Calculated properties

- (111)-oriented polar orthorhombic Hf0.5Zr0.5O2 (space group Pca2_1) between short-circuited (0001)-oriented rhenium electrodes, 6 cation planes thick, ordered alloy, hcp Re strained to fit the film, abrupt single-domain model, polarization counted from cubic fluorite, at the interface that the polarization points away from: r2SCAN+rVV10 (remark: not checked against measurements) areal density of contacts between zirconium in the film and rhenium in the electrode 15.5 per nm², minimum Zr(film)–Re(electrode) interatomic distance d_min 3.13 angstrom, mean contact distance between the film's zirconium and the electrode's rhenium atoms 3.45 angstrom